With RPBE on r²SCAN geometries, we obtain for Pt on W's site in amorphous W36Si14N50 (mean over sites) (remark: not checked against measurements; a learned potential made the glass; only 1 site gave a value; sites were chosen for an easy hop of the host's atom) a binding energy to a neighbouring W vacancy (positive if they attract) of 0.61 eV.